Calculations on a Li2AuAlSb2(102) slab (space group I-42d) with DFT (r2SCAN) yield a surface energy of 0.41 J m-2.
Calculations on the (111) face of Fe$_9$Sn (space group #83) with DFT (r2SCAN) yield a surface energy of 2.01 J m-2.
Calculations on the (100) face of MnAl$_2$CrN$_4$ (space group #82) with DFT (r2SCAN) yield a surface energy of 2.77 J m-2.
With DFT (r2SCAN), we obtain for the (11$\bar{2}$0) face of Pb$_2$ZrTiO$_6$ (space group #160) (remark: perhaps lowered by a distortion) a surface energy of 1.07 J m-2.
Calculations on the (114) face of Fe$_8$Co$_3$Pt (space group #139) with DFT (r2SCAN) yield a surface energy of 2.56 J m-2.
Calculations on the (310) surface of NF3 (space group I-43d) with r²SCAN+rVV10 yield a surface energy of 0.07 J m-2.
With DFT (r2SCAN), we obtain for the (010) face of Ba$_3$Pd$_2$S (space group #65) a surface energy of 0.31 J m-2.
Calculations on the (01$\bar{1}$8) face of CsNaGd$_2$S$_4$ (space group #166) with r²SCAN+rVV10 yield a surface energy of 0.53 J m-2.
Calculations on the (0001) face of Si$_6$Sb$_3$As (space group #160) with r²SCAN+rVV10 yield a surface energy of 0.13 J m-2.
Calculations on the (102) surface of Mg2TeS (space group I-42d) with r²SCAN+rVV10 yield a surface energy of 0.58 J m-2.
Calculations on the (11$\bar{2}$0) face of ZnMo$_3$O$_7$ (space group #146) with DFT (r2SCAN) (remark: may be polar) yield a surface energy of 1.42 J m-2.
Calculations on the (10$\bar{1}$2) face of ScBeZn (space group #187) with DFT (r2SCAN) yield a surface energy of 1.55 J m-2.
Calculations on the (001) surface of AgAl3As2Se2 (space group P-4m2) with DFT (r2SCAN) yield a surface energy of 0.34 J m-2.
Calculations on the (110) face of Cu$_2$In$_2$Se$_3$S (space group #5) with DFT (r2SCAN) yield a surface energy of 0.44 J m-2.
Calculations on the (30$\bar{2}$) face of SrPt$_2$Ge$_2$ (space group #14) with DFT (r2SCAN) yield a surface energy of 0.92 J m-2.
Calculations on the (100) face of CdInGaSnN$_4$ (space group #7) with r²SCAN+rVV10 yield a surface energy of 1.78 J m-2.
Calculations on the (100) surface of K2Hf3O6(O2) (space group P21/m) with DFT (r2SCAN) yield a surface energy of 0.24 J m-2.
Calculations on the (151) face of La$_2$Bi$_2$Ti$_3$O$_{12}$ (space group #41) with DFT (r2SCAN) yield a surface energy of 1.07 J m-2.
With DFT (r2SCAN), we obtain for the (24$\bar{1}$) face of Hg$_2$WO$_4$ (space group #15) a surface energy of 0.32 J m-2.
Calculations on the (111) face of cubic GeTe (space group #225) with DFT (r2SCAN) (remark: perhaps lowered by a distortion) yield a surface energy of 0.23 J m-2.
With DFT (r2SCAN), we obtain for the (10$\bar{1}$0) face of ZnAl$_5$As$_6$ (space group #157) a surface energy of 0.74 J m-2.
With r²SCAN+rVV10, we obtain for the (0001) face of In$_2$Sb$_2$B$_3$N$_3$Te$_6$ (space group #143) (remark: perhaps lowered by a distortion) a surface energy of 0.15 J m-2.
With DFT (r2SCAN), we obtain for the (0001) face of NiTe (space group #166) (no spin) a surface energy of 0.14 J m-2.
With DFT (r2SCAN), we obtain for the (100) face of Fe$_3$Si (space group #223) a surface energy of 2.30 J m-2.
With DFT (r2SCAN), we obtain for the (10$\bar{1}$0) face of GaAlN$_2$ (space group #156) a surface energy of 2.12 J m-2.
Calculations on the (01$\bar{1}$8) face of Ti$_2$W$_3$Re$_2$Os (space group #166) with DFT (r2SCAN) yield a surface energy of 3.30 J m-2.
With r²SCAN+rVV10, we obtain for the (101) face of Ga$_4$GeSe$_4$ (space group #82) a surface energy of 0.71 J m-2.
Calculations on the (001) face of Ca$_2$Pb$_2$ZrTi$_3$O$_{12}$ (space group #1) with DFT (r2SCAN) (remark: may be polar) yield a surface energy of 1.24 J m-2.
With DFT (r2SCAN), we obtain for the (111) face of LiIn$_2$Ga$_4$ (space group #69) a surface energy of 0.56 J m-2.
With DFT (r2SCAN), we obtain for the (102) face of BaAuF (space group #129) (remark: perhaps lowered by a distortion) a surface energy of 0.46 J m-2.
With r²SCAN+rVV10, we obtain for the (100) face of Mg$_4$CuAg$_3$Sb$_4$ (space group #120) (remark: may be polar) a surface energy of 0.77 J m-2.
Calculations on the (10$\bar{1}$2) face of HfTiN$_2$ (space group #194) with DFT (r2SCAN) yield a surface energy of 2.00 J m-2.